{"compound": "Si2H6* → SiH3SiH2* + H* on O-precovered, Si-terminated Mo3Si(110) (17.0 O/nm²)", "system": "slab area 1.35 × 10⁻¹⁴ cm² per cell", "method": "r2SCAN+rVV10//rev-vdW-DF2", "remark": "the same calculation in rev-vdW-DF2 missed its lab check on clean surfaces' barriers; the layer has a lower arrangement that the search missed; the barrier may be too high, as the path starts above the reactants' lowest state; the surface itself rearranges; counts from the reactant's rearranged layer; the top may be too high, as its layer is in a higher form than the reactant's; the search may have missed a lower arrangement of the layer; may include a further rebuilding of the surface; it binds differently on the clean surface", "change in transition-state energy from the clean surface, with both energies relative to the gas [eV]": 5.46}
{"compound": "the reaction SiHCl3* → SiHCl2* + Cl* on Ru/Si-terminated CsCl-type RuSi(110) precovered with 16.5 Ru per nm²", "system": "0.97 nm² cell", "method": "r2SCAN+rVV10//rev-vdW-DF2", "remark": "the same calculation in rev-vdW-DF2 missed its lab check on clean surfaces' barriers; the program warned about an electronic state; the saddle is mainly another motion than the bond's breaking; the clean surface's value is doubtful; further bonds break past the saddle", "change in transition-state energy from the clean surface, with both energies relative to the gas [eV]": -1.20}
{"compound": "reaction Co(acac)3* → Co(CH3C(O)CHC(CH2)O)(acac)2* + H* on Si-terminated CoSi2(111) precovered with 4.0 CH3 per nm²", "system": "1.49 nm² cell, acac: acetylacetonate", "method": "optB88-vdW//rev-vdW-DF2", "remark": "the same calculation in rev-vdW-DF2 missed its lab check on clean surfaces' barriers; it binds differently on the clean surface", "change in transition-state energy from the clean surface, with both energies relative to the gas [eV]": 0.41}
{"compound": "step Si3H8* + F* → SiH3SiH2SiH2* + HF* on Si-terminated TaSi2(10-12) at a pre-existing F coverage of 15.7 per nm²", "system": "slab area 1.53 × 10⁻¹⁴ cm² per cell", "method": "rev-vdW-DF2", "remark": "this method missed its lab check on clean surfaces' barriers; the layer has a lower arrangement that the search missed; the barrier may be far too high, as the path may not begin at the reactant's lowest pose; the surface itself rearranges; the layer rearranges into a higher form than its reference, and a lower one may exist; the search may have missed a lower arrangement of the layer; may include a further rebuilding of the surface; the clean surface was searched harder than the layer; it binds differently on the clean surface; the clean surface's value is doubtful", "change in transition-state energy from the clean surface, with both energies relative to the gas [eV]": 1.61}
{"compound": "the reaction CH3CH(CH3)OH* → CH3CH(CH2)OH* + H* on Mo(110) precovered with 2.3 (EtCp) per nm²", "system": "1.75 nm² cell", "method": "optB88-vdW//rev-vdW-DF2", "remark": "the same calculation in rev-vdW-DF2 missed its lab check on clean surfaces' barriers; the clean surface's cell may differ in width", "change in transition-state energy from the clean surface, with both energies relative to the gas [eV]": 0.65}
{"compound": "the reaction Ru(Me-amd)2(CO)2* → Ru(Me-amd)(CO)2* + Me-amd* on Ru(10-15) precovered with 5.9 O per nm²", "system": "1.69 nm² cell, Me-amd: N,N'-dimethylacetamidinate", "method": "r2SCAN+rVV10//rev-vdW-DF2", "remark": "the same calculation in rev-vdW-DF2 missed its lab check on clean surfaces' barriers; the layer rearranges into a higher form than its reference, and a lower one may exist; the search may have missed a lower arrangement of the layer; it binds differently on the clean surface", "change in transition-state energy from the clean surface, with both energies relative to the gas [eV]": 1.66}
{"compound": "RhH(CO)4(ads) → Rh(CO)4(ads) + H(ads) on Rh(111) at a CO precoverage of 6.0 nm⁻²", "system": "slab area 1.01 × 10⁻¹⁴ cm² per cell", "method": "rev-vdW-DF2", "remark": "this method missed its lab check on clean surfaces' barriers; the layer rearranges into a higher form than its reference, and a lower one may exist; the clean surface was searched harder than the layer; it binds differently on the clean surface; the clean surface's value is doubtful", "change in transition-state energy from the clean surface, with both energies relative to the gas [eV]": 0.71}
{"compound": "the reaction H2O* + O* → 2 OH* on Ni/Si-terminated NiSi(111) precovered with 13.0 O per nm²", "system": "1.16 nm² cell", "method": "r2SCAN+rVV10//rev-vdW-DF2", "remark": "the same calculation in rev-vdW-DF2 missed its lab check on clean surfaces' barriers; the layer has a lower arrangement that the search missed; the surface itself rearranges; the layer rearranges into a lower form than its reference; may include a further rebuilding of the surface; the top lies below the separated reactants or products", "change in transition-state energy from the clean surface, with both energies relative to the gas [eV]": -2.36}
{"compound": "the reaction Sc(acac)3* → Sc(acac)2* + acac* on Al/Sc-terminated Al3Sc(111) precovered with 15.3 Al per nm²", "system": "2.03 nm² cell, acac: acetylacetonate", "method": "r2SCAN+rVV10//rev-vdW-DF2", "remark": "the same calculation in rev-vdW-DF2 missed its lab check on clean surfaces' barriers; the barrier may be far too high, as the path may not begin at the reactant's lowest pose; the surface itself rearranges; DFT didn't follow the whole path; it binds differently on the clean surface", "change in transition-state energy from the clean surface, with both energies relative to the gas [eV]": 0.98}
{"compound": "HCOOH(ads) → HCOO(ads) + H(ads) on Me-amd-precovered (2.5 nm⁻²) Ir(111)", "system": "1.61 nm² cell, Me-amd: N,N'-dimethylacetamidinate", "method": "RPBE//rev-vdW-DF2", "remark": "the barrier may be too high, as the path starts above the reactants' lowest state; it binds differently on the clean surface; the clean surface's cell may differ in width", "change in transition-state energy from the clean surface, with both energies relative to the gas [eV]": 0.13}
{"compound": "reaction Pt(CH3)3(Cp)* → Pt(CH2)(CH3)2(Cp)* + H* on Si-terminated PtSi(011) (axes b < a < c) precovered with 5.7 I per nm²", "system": "slab area 1.58 × 10⁻¹⁴ cm² per cell", "method": "RPBE//rev-vdW-DF2", "remark": "it binds differently on the clean surface", "change in transition-state energy from the clean surface, with both energies relative to the gas [eV]": 1.96}
{"compound": "SiCl4(a) → SiCl3(a) + Cl(a) on Si-terminated t-MoSi2(112) predosed to a coverage of 5.6 I atoms/nm²", "system": "slab area 1.24 × 10⁻¹⁴ cm² per cell", "method": "RPBE//rev-vdW-DF2", "remark": "the barrier may be too high, as the path starts above the reactants' lowest state; the surface itself rearranges; the layer rearranges into a higher form than its reference, and a lower one may exist; the search may have missed a lower arrangement of the layer; it binds differently on the clean surface", "change in transition-state energy from the clean surface, with both energies relative to the gas [eV]": 2.55}
{"compound": "the reaction SiH3N(CH3)2* → N(CH3)2* + SiH3* on Si-terminated NbSi2(10-12) precovered with 6.5 Br per nm²", "system": "1.53 nm² cell", "method": "RPBE//rev-vdW-DF2", "remark": "the surface itself rearranges; it binds differently on the clean surface", "change in transition-state energy from the clean surface, with both energies relative to the gas [eV]": 3.28}
{"compound": "AlCl3* → AlCl2* + Cl* on Al-precovered Al/Co-terminated CoAl(110) (14.3 Al/nm²)", "system": "slab area 0.91 × 10⁻¹⁴ cm² per cell", "method": "RPBE//rev-vdW-DF2", "remark": "the clean surface's value is doubtful", "change in transition-state energy from the clean surface, with both energies relative to the gas [eV]": -1.00}
{"compound": "the reaction Ni(CH2CHCH2)(Cp)* → Ni(CH2CHCH)(Cp)* + H* on Al/Ni-terminated NiAl(110) precovered with 22.4 Ni per nm²", "system": "0.94 nm² cell", "method": "rev-vdW-DF2", "remark": "this method missed its lab check on clean surfaces' barriers; the surface itself rearranges; the layer rearranges into a higher form than its reference, and a lower one may exist; the clean surface was searched harder than the layer; only an estimate, as no saddle converged; it binds differently on the clean surface", "change in transition-state energy from the clean surface, with both energies relative to the gas [eV]": -2.97}
{"compound": "reaction H2* + I* → HI* + H* on Al-terminated Al3Ti(110) precovered with 6.4 I per nm²", "system": "slab area 1.4 × 10⁻¹⁴ cm² per cell", "method": "r2SCAN+rVV10//rev-vdW-DF2", "remark": "the same calculation in rev-vdW-DF2 missed its lab check on clean surfaces' barriers; the layer has a lower arrangement that the search missed; the surface itself rearranges; the clean surface was searched harder than the layer; a reactant or product has no intact minimum", "change in transition-state energy from the clean surface, with both energies relative to the gas [eV]": 0.54}
{"compound": "Al(CH3)2Cl* → Al(CH3)2* + Cl* on Al3Ta(110), Al-terminated, 8.6 CH3O nm⁻² precoverage", "system": "slab area 1.4 × 10⁻¹⁴ cm² per cell", "method": "optB88-vdW//rev-vdW-DF2", "remark": "the same calculation in rev-vdW-DF2 missed its lab check on clean surfaces' barriers; the layer has a lower arrangement that the search missed; the saddle has no imaginary mode on a rigid slab; the surface itself rearranges; the layer rearranges into a higher form than its reference, and a lower one may exist; it binds differently on the clean surface; the clean surface's value is doubtful", "change in transition-state energy from the clean surface, with both energies relative to the gas [eV]": 2.26}
{"compound": "the reaction TiCpCl3* → Ti(cyclo[CCHCHCHCH])Cl3* + H* on Al-terminated γ-TiAl(110) precovered with 3.7 CH3CH(CH2)CH3 per nm²", "system": "1.37 nm² cell", "method": "rev-vdW-DF2", "remark": "this method missed its lab check on clean surfaces' barriers; the surface itself rearranges; the layer rearranges into a higher form than its reference, and a lower one may exist; may include a further rebuilding of the surface; it binds differently on the clean surface", "change in transition-state energy from the clean surface, with both energies relative to the gas [eV]": 1.19}
{"compound": "the reaction Al(CH3)2Cl* → Al(CH3)2* + Cl* on Al-terminated RuAl(100) precovered with 2.5 (EtCp) per nm²", "system": "1.61 nm² cell", "method": "optB88-vdW//rev-vdW-DF2", "remark": "the same calculation in rev-vdW-DF2 missed its lab check on clean surfaces' barriers; the saddle has no imaginary mode on a rigid slab; the layer rearranges into a higher form than its reference, and a lower one may exist; the search may have missed a lower arrangement of the layer; the clean surface's cell may differ in width; it binds differently on the clean surface", "change in transition-state energy from the clean surface, with both energies relative to the gas [eV]": 0.66}
{"compound": "surface reaction of adsorbed W(CH3)6 with adsorbed H, giving adsorbed W(CH3)5 and CH4, on Si-terminated tetragonal WSi2(112) carrying 7.2 pre-adsorbed H per nm²", "system": "slab area 1.24 × 10⁻¹⁴ cm² per cell", "method": "r2SCAN+rVV10//rev-vdW-DF2", "remark": "the same calculation in rev-vdW-DF2 missed its lab check on clean surfaces' barriers", "change in transition-state energy from the clean surface, with both energies relative to the gas [eV]": -0.40}
{"compound": "reaction Ni(CH2CHCH2)(Cp)* → Ni(CH2CHCH2)* + (Cp)* on Ni-terminated δ-Ni2Si(100) (axes b < a < c) precovered with 13.4 Si per nm²", "system": "slab area 1.05 × 10⁻¹⁴ cm² per cell", "method": "RPBE//rev-vdW-DF2", "remark": "DFT didn't follow the whole path; it binds differently on the clean surface", "change in transition-state energy from the clean surface, with both energies relative to the gas [eV]": 0.68}
{"compound": "scission of AlH(CH3)2* into AlH(CH3)* and CH3* on Al-terminated θ CuAl2 (001), precovered with 2.2 1-(dimethylamino)-2-propanolate per nm²", "system": "1.83 nm² cell, dmap: 1-dimethylamino-2-propoxide", "method": "rev-vdW-DF2", "remark": "this method missed its lab check on clean surfaces' barriers; the surface itself rearranges; the layer rearranges into a higher form than its reference, and a lower one may exist; it binds differently on the clean surface; the clean surface's cell may differ in width", "change in transition-state energy from the clean surface, with both energies relative to the gas [eV]": 0.84}
{"compound": "SiCl4* dissociation to SiCl3* + Cl* on the Si-terminated (011) surface of MnP-type RhSi, axes ordered b < a < c, with a precoverage of 12.6 Si per nm²", "system": "slab area 1.58 × 10⁻¹⁴ cm² per cell", "method": "r2SCAN+rVV10//rev-vdW-DF2", "remark": "the same calculation in rev-vdW-DF2 missed its lab check on clean surfaces' barriers; the search may have missed a lower arrangement of the layer; the saddle is mainly another motion than the bond's breaking; it binds differently on the clean surface", "change in transition-state energy from the clean surface, with both energies relative to the gas [eV]": -0.41}
{"compound": "the reaction CCCHCCC* → CCHCC* + C2* on Al/Ir-terminated IrAl(110) precovered with 15.6 Al per nm²", "system": "1.02 nm² cell", "method": "RPBE//rev-vdW-DF2", "remark": "the barrier may be too high, as the path starts above the reactants' lowest state", "change in transition-state energy from the clean surface, with both energies relative to the gas [eV]": 0.59}
{"compound": "reaction NiCp(NO)* → Ni(cyclo[CCHCHCHCH])(NO)* + H* on Si-terminated NiSi2(111) precovered with 5.2 CH3 per nm²", "system": "slab area 1.15 × 10⁻¹⁴ cm² per cell", "method": "RPBE//rev-vdW-DF2", "remark": "it binds differently on the clean surface", "change in transition-state energy from the clean surface, with both energies relative to the gas [eV]": 0.90}
{"compound": "reaction Ti(N(CH3)2)3(Cp)* → Ti(N(CH3)2)2(Cp)* + N(CH3)2* on Si-terminated C54-TiSi2(111) precovered with 13.2 H per nm²", "system": "slab area 1.82 × 10⁻¹⁴ cm² per cell", "method": "r2SCAN+rVV10//rev-vdW-DF2", "remark": "the same calculation in rev-vdW-DF2 missed its lab check on clean surfaces' barriers; the surface itself rearranges; counts from the reactant's rearranged layer; the top may be too high, as its layer is in a higher form than the reactant's; the search may have missed a lower arrangement of the layer; may include a further rebuilding of the surface; it binds differently on the clean surface", "change in transition-state energy from the clean surface, with both energies relative to the gas [eV]": 0.75}